DFT results

Formula & Space group & Method & Density of states within about 0.2 eV of the Fermi level [states/eV per atom] & Shear modulus (Hill average) [GPa] & Young's modulus (Hill average) [GPa] & Poisson's ratio (Hill average) & Longitudinal speed of sound in a polycrystal [km/s] & Transverse speed of sound in a polycrystal [km/s] \\
\hline
orthorhombic Al$_{3}$CuNi$_{2}$ & No. 65 & DFT-PBEsol & 0.272 & 70.25 & 183.9 & 0.309 & 6.502 & 3.419 \\